DFT results

Crystal & Symmetry & System & Theory & Remark & Result & observed \\
\hline
antifluorite Mg2Ge & Fm-3m & (111) surface, 3.7 Å film & rSCAN & - & surface energy per unit area 0.67 J m-2 & - \\
Hf3O8 & Cmmm & (010) surface, 16.8 Å film & PBEsol & - & electron work function 6.83 eV & - \\
MgCdSSe & P3m1 & (11-20) surface, 4.2 Å film & PBEsol & - & surface energy per unit area 0.38 J m-2 & - \\
Hf5ZrN6 (100) surface & C2/m, #12 & 13.5 Å thick & PBEsol & - & surface energy per unit area 1.67 J m-2 & - \\
hcp Co & - & substitutional zinc, doped with 2.78% zinc & PBEsol & - & electronic DOS in a window of about ±0.4 eV centered on the Fermi energy 0.962 states/eV per atom; spin polarization near EF -49.22 %; net spin magnetisation per cell 55 Bohr magnetons; maximum atom-resolved spin moment 1.666 Bohr magnetons & - \\
In2GaAlAs4 & Pmm2, #25 & neutral aluminum-on-arsenic antisite defect (next to 2 Al and 2 Ga), 32-atom supercell & PBEsol & - & average nearest-neighbor outward relaxation at the defect site 0.059 Å; maximum host-atom displacement 0.139 Å & - \\
TiCrO4 (100) surface & Pmn2_1, #31 & 7.3 Å thick & PBEsol & - & mean nearest-neighbour distance 1.779 Å; extent of the slab's atomic coordinates along the surface normal 8.123 Å; smallest interatomic separation 1.573 Å & - \\
CaEu & P-6m2, #187 & - & MACE-MPA-0 (machine-learned potential) & - & enthalpy of formation 0.00 eV atom⁻¹ & - \\
HfTiSi2O8 & I-4m2, #119 & neutral titanium-on-silicon antisite defect (site 1 of 2), 36-atom host supercell, chemical potentials taken from the elemental phases & PBEsol & - & energy of formation 0.06 eV & - \\
GeSi3O8 & C2, #5 & - & PBEsol & doubtful & lattice parameter c 6.957 Å & - \\
alpha-GeTe & - & neutral germanium-on-tellurium antisite defect, biaxially strained by -1.5% in the (0001) plane, supercell of 32 atoms, germanium-rich & PET-OMAD-S (machine-learned potential) & - & energy of formation 0.85 eV & - \\
GeAsSe & Pnna, #52 & nanosheet, 2 monolayers & LDA & - & calculated min. direct gap 1.802 eV & - \\
CdO (110) surface & F-43m, #216 & 3.6 Å thick & PBE+D3(BJ) & doubtful: it includes the strain energy of another functional's geometry & surface energy per unit area 0.82 J m-2 & CdO (Fm-3m): mean surface energy = 0.5 J/m² (rough surface enthalpy from heat of dissolution of powder, heat of solution calorimetry) \\
Ga3AlN3As & P3m1 & C substituting for N (site 1 of 6), 16.7% C & r2SCAN & - & electronic DOS in a window of about ±0.4 eV centered on the Fermi energy 0.103 states/eV per atom & - \\
CuAu-ordered Ga2PAs & P-4m2 & - & PBE & - & cell volume per atom 22.2 Å3/atom & - \\
Ti2TaW3 (11-20) surface & P3m1, #156 & 6.7 Å thick & PBEsol & - & calculated energy band gap 0.00 eV & - \\
SnZrGe2Si2N8 & Pm, #6 & - & LDA & - & calculated widest band gap in the vicinity of the Fermi level 1.840 eV; calculated occupied-unoccupied gap 1.840 eV & - \\
InGa3Sb3As & Amm2, #38 & neutral antimony vacancy (next to 2 Ga and 2 In), 32-atom host supercell, chemical potentials taken from the elemental phases & LDA & doubtful: it includes the strain energy of another functional's geometry & energy of formation 1.86 eV & - \\
tetragonal WSi2 (001) surface & I4/mmm, #139 & 11.7 Å thick & PBEsol & - & mean nearest-neighbour distance 2.558 Å; extent of the slab's atomic coordinates along the surface normal 10.28 Å; smallest interatomic separation 2.530 Å & - \\
RuCo2AgAl4 & R-3m, #166 & cobalt-site gold, 1 of 8 replaced & PW91 & - & electronic DOS in a window of about ±0.4 eV centered on the Fermi energy 0.483 states/eV per atom; spin polarization near EF -13.63 %; net spin magnetisation per cell 2.902 Bohr magnetons; maximum atom-resolved spin moment 0.459 Bohr magnetons & - \\
Al3In2GaSe6 & - & nanosheet & MS2 & doubtful: it includes the strain energy of another functional's geometry & enthalpy of formation -0.68 eV atom⁻¹ & - \\
Ga3PAsSb & P3m1, #156 & gallium-site mercury (next to 1 As and 3 Sb), 1 of 12 replaced & r2SCAN & - & electronic DOS in a window of about ±0.4 eV centered on the Fermi energy 0.092 states/eV per atom & - \\
CuSnO2 & P4mm, #99 & nanosheet, 3 monolayers & LDA & doubtful & electronic DOS in a window of about ±0.2 eV centered on the Fermi energy 0.503 states/eV per atom & - \\
ZrPt3Se8 & - & nanosheet & PBEsol & - & IP 5.38 eV & - \\
L12 Ni3Fe (111) surface & Pm-3m, #221 & 4.1 Å thick & WC & - & total magnetic moment per atom 1.18 μB per atom & - \\
rutile-type WO2 (100) surface & - & 12.5 Å thick & PW91 & doubtful: it includes the strain energy of another functional's geometry & surface energy per unit area 1.52 J m-2 & - \\
NaIO2F2 & Cmcm, #63 & sodium-site cadmium, 1 of 4 replaced & r2SCAN & - & maximum atom-resolved spin moment 0.242 Bohr magnetons & - \\
In2Al2BAs5 & P1, #1 & neutral arsenic-on-aluminum antisite defect (site 2 of 2), 30-atom host supercell, chemical potentials taken from the elemental phases & PBEsol & - & energy of formation 2.10 eV & - \\
AlGa3B2P6 & Pm, #6 & phosphorus-site carbon (site 6 of 6), doped with 8.33% carbon & LAK & - & calculated widest band gap in the vicinity of the Fermi level 1.161 eV; calculated occupied-unoccupied gap 0.000 eV & - \\
costibite CoSbS (100) surface & - & 5.4 Å thick & PBEsol & - & electron work function 4.75 eV & - \\
Sr2TiSnO6 (100) surface & I4/m, #87 & 11.3 Å thick & PBE & - & surface energy per unit area 0.94 J m-2 & - \\
PdNiAu2 (110) surface & P4/mmm, #123 & 8.3 Å thick & PBE & - & mean nearest-neighbour distance 2.668 Å; extent of the slab's atomic coordinates along the surface normal 6.196 Å; smallest interatomic separation 2.583 Å & - \\